Computed values

## monoclinic Ta2Nb2Pt intermetallic (space group Cm, #8)
r2SCAN meta-GGA results
density of states within about 0.4 eV of the Fermi level: 0.817 states/eV per atom
highest zone-centre vibration of the computed cell: 220.2 cm⁻¹
energy of mixing from Nb4Pt and Ta4Pt in the C2/m structure: 0.751 meV/atom

## CuGeSb (space group P213)
PBEsol+D3(BJ) results
energy of formation: 0.11 eV per atom

## Li2Ga2Se3Te (space group C2)
DFT (PBEsol) results
mean electron mass: 0.23 electron masses

## hexagonal indium vanadium selenide (InVSe2) (space group P-6m2, #187), +1.5% shear strain between [0001] and [1-100]
HSE06 hybrid DFT results
remark: without LO-TO splitting
top optical phonon: 400 cm⁻¹

## LaYInGe (space group Amm2)
HSE06 hybrid DFT results
calculated band gap: 0.00 eV

## tetragonal lithium magnesium zinc arsenide (Li2MgZnAs2) (space group P-4m2, #115)
DFT (PBEsol) results
remark: doubtful
static permittivity: 15.7

## Mg2HgZnS4 (space group P3m1), at 4 GPa
r2SCAN meta-GGA results
lattice constant a: 3.914 Å
lattice constant c: 12.92 Å
density: 4.292 g/cm³
mean distance to the nearest neighbour: 2.378 Å
shortest distance from Hg to its first shell of neighbours: 2.487 Å
longest distance from Hg to its first shell of neighbours: 2.501 Å

## tetragonal cesium phosphide (CsP3) (space group I4/mcm, #140)
DFT-LDA results
volume: 33.4 Å³ per atom

## rhombohedral tantalum gallium carbide (Ta2GaC) (space group R3m, #160)
PET-OMat-S (machine-learned potential) results
bulk modulus: 191 GPa

## monoclinic scandium indium gallium nitride (ScInGa2N4) (space group C2/m, #12)
DFT (PBEsol) results
remark: without LO-TO splitting
top optical phonon: 604 cm⁻¹

## cubic Zn7Rh intermetallic (space group Fm-3m, #225)
PBEsol+DMFT results
largest lasting moment of a d shell in the paramagnet: 0.037 μB
largest instantaneous moment of a d shell: 0.998 μB
mass enhancement of the quasiparticles: 1.027

## hexagonal TaCuNi intermetallic (space group P63/mmc, #194)
DFT-LDA results
density of states within about 0.2 eV of the Fermi level: 0.732 states/eV per atom

## RePt3 (space group I4/mmm)
DFT (PBEsol) results
volume: 14.7 Å³ per atom

## rhombohedral InGa5BSb7 (space group R3m, #160)
PET-OMAD-S (machine-learned potential) results
volume: 27.7 Å³ per atom

## monoclinic thallium iridium oxide (Tl4IrO4) (space group C2/m, #12)
vdW-DF-C09 results
density of states within about 0.2 eV of the Fermi level: 0.464 states/eV per atom
spin polarisation near the Fermi level: -29.21 %
largest spin moment on one atom: 1.305 μB

## SrZnO2 (space group P3121)
SevenNet-l3i5 (machine-learned potential) results
shear modulus (Hill average): 29.10 GPa
Young's modulus (Hill average): 78.81 GPa
elastic constant C11: 136.1 GPa
elastic constant C12: 84.05 GPa
elastic constant C13: 64.23 GPa
elastic constant C33: 119.9 GPa

## Hf3Se2S3Te (space group P1)
r2SCAN+rVV10 results
remark: doubtful: it includes the strain energy of another functional's geometry
energy of formation: -1.61 eV per atom

## rhombohedral lithium silver bismuth chloride (Li2AgBiCl6) (space group R3, #146)
r2SCAN meta-GGA results
volume: 23.2 Å³ per atom

## orthorhombic MnNi5 intermetallic (space group Cmmm, #65)
DFT (PBEsol) results
energy of formation: -0.05 eV per atom

## tetragonal K2HfCl4Br2 (space group I4/m, #87)
DFT (PBEsol) results
bulk modulus: 11 GPa

## rhombohedral indium gallium zinc oxide (InGaZnO4) (space group R3m, #160), +1% uniaxial strain along [0001]
PBEsol0 results
calculated smallest direct gap: 3.577 eV
lab value: unstrained InGaZnO4 (R-3m): band gap = 3.5 eV (single crystal)

## hexagonal sodium silver lithium antimonide (NaAgLiSb) (space group P63mc, #186)
PET-OMat-S (machine-learned potential) results
elastic Debye temperature: 188.4 K

## orthorhombic LuGeNO2 (space group Imma, #74)
HSE06 hybrid DFT results
energy of formation: -1.78 eV per atom

## SrPtZn2Ga (space group Imm2)
HSE06 hybrid DFT results
calculated band gap: 0.00 eV